## tetragonal PbCaTi₂O₆ [No. 121]
SevenNet-0 (machine-learned potential) results
lowest optical phonon frequency at Γ (imaginary shown as negative): -135.3 cm-1